First-principles data

formula, space group, case, functional, remark, result
the reaction CH3CH2I* → CH3CHI* + H* on Ir(111) precovered with 7.8 CO per nm², -, 1.03 nm² cell, harmonic transition-state theory on rev-vdW-DF2, "this method missed its lab check on clean surfaces' barriers; the layer rearranges into a higher form than its reference, and a lower one may exist; the barrier may be too high, as the path starts above the reactants' lowest state", log10 of the forward rate constant in s⁻¹ at 200 °C -2.8; log10 of the forward rate constant in s⁻¹ at 300 °C -0.2; log10 of the forward rate constant in s⁻¹ at 400 °C 1.7
MoC, P-6m2, Be on Mo's site, optB86b-vdW on r²SCAN geometries, not checked against measurements, solution energy of Be relative to bulk Be and bulk Mo 4.10 eV
Si–O bond scission by water in the aqueous phase for silicon oxynitride modeled as the Si(OH)3-OSi(NH2)3 cluster, -, "neat H₂O, associative path, 3 added explicit H₂O", r²SCAN-D4/SMD//B3LYP-D4, this method missed its lab check, "Gibbs free energy of the reactant complex relative to the separated reactants at 25 °C -9.0 kJ mol⁻¹; Gibbs free energy of the first intermediate (adduct) relative to the separated reactants at 25 °C 49.8 kJ mol⁻¹; ΔG(TS2, 2 H transfers) vs. separated reactants at 25 °C 58.9 kJ mol⁻¹; ΔG(IM2) relative to isolated reactants (adduct, T = 25 °C) 30.0 kJ mol⁻¹; Gibbs free energy change from the isolated reactants to transition state 3 (silicon–oxygen bond scission) at 25 °C 46.6 kJ mol⁻¹; ΔG of the product complex vs. separated reactants (25 °C) 5.2 kJ mol⁻¹"
h-boron nitride, -, "B-on-N antisite next to a B-on-N antisite, at the measured lattice, charge -2, atom: N with 3 B at 1.38 to 1.44 Å, 2.5 Å from the defect", PBEsol ΔSCF on r²SCAN geometries, such values missed their lab check, binding-energy shift of the N 1s photoemission peak from its position in the defect-free material -2.74 eV
elementary step N2H4* + CH3O* → CH3OH* + NH2NH* on Hf/N-terminated HfN(100), -, -, optB88-vdW//rev-vdW-DF2, not checked against measurements, ΔE of reaction with adsorbates at infinite separation 0.67 eV
titanium monosilicide (TiSi), Pnma, "Rh diffusion by exchange with a vacancy, Ti-site substitution plus Ti vacancy, b < c < a cell convention", RPBE on r²SCAN geometries, not checked against measurements; activation energies built on it missed their lab check, "migration energy along [010] 3.06 eV; upper bound on the migration barrier for three-dimensional diffusion 3.45 eV; highest saddle-point energy for solute jumps, relative to the most stable solute–vacancy pair 1.78 eV"
aluminum nitride (AlN), -, "Cr incorporated on the Al sublattice, charge 0, spin 3/2, about Cs symmetry, nucleus: Cr with 4 N at 1.95 to 1.98 Å, part of the defect and with the most spin", r²SCAN on HSE06 geometries, "transition-metal guests' couplings missed their lab check; the orbital term is left out, and may be large; in a test radical the isotropic part was over 25% off the all-electron value", isotropic component of the chromium-53 hyperfine tensor 17.7 MHz; b(⁵³Cr) (hyperfine convention A∥ = a_iso + 2b) 3.80 MHz
α-Al2O3, R-3c, "Ga on Al's site next to La on Al's site, charge -1, spin 1/2, about C1 symmetry, nucleus: La with 10 O at 2.13 to 3.04 Å, part of the defect, 3.31 Å from the atom with the most spin", HSE, this charge is never the stable one, site spin magnetisation (Voronoi-cell integration) 0.002 electrons; f component of the site's PAW-sphere spin magnetisation 0.002 electrons